Computed values

We ran PBEsol+D3(BJ) on orthorhombic magnesium metaborate (Cccm, orthorhombic) (remark: doubtful: it includes the strain energy of another functional's geometry) and found that its formation energy is -2.52 eV per atom.
When Ag2ZnHfTe4 (I-42m) is calculated with PET-MAD-S 1.6 (machine-learned potential), the bulk modulus is 46 GPa.
We ran PET-OMat-S (machine-learned potential) on rhombohedral InGa3P4 (R3m, rhombohedral) and found that its lowest optical phonon at the zone centre (negative if imaginary) is 51.09 cm⁻¹.
We ran r2SCAN+SOC on CoNiSi2 (Pmc21) and found that its volume is 11.7 Å³ per atom.
We ran HSE06+D3(BJ) on Hf2ZrSe6 (R-3) and found that its formation energy is -1.54 eV per atom.
We ran AM05 on trigonal RbMgSbBr6 (P312, trigonal) and found that its formation energy is -1.23 eV per atom.
We ran vdW-DF3-opt1 on WRu2Ge (P4/mmm) and found that its volume is 14.0 Å³ per atom.
We ran MACE-MPA-0 (machine-learned potential) on rhombohedral Sb2ScAlO6 (R3m, rhombohedral) and found that its bulk modulus is 93 GPa.
When InGaAl2N4 (Pmm2) is calculated with r2SCAN, the formation energy is -0.95 eV per atom.
We ran HSE06 on rhombohedral Ti2CoAl3 (R-3m, rhombohedral) (remark: without LO-TO splitting) and found that its highest zone-center phonon frequency is 545 cm⁻¹.
When monoclinic Ba2BiTaO6 is calculated with PBEsol (remark: without LO-TO splitting), the highest zone-center phonon frequency is 759 cm⁻¹.
We ran r2SCAN on rhombohedral FePtF6 (R-3, rhombohedral) (in the CuPtF6 lattice) (remark: without LO-TO splitting) and found that its highest zone-center phonon frequency is 525 cm⁻¹.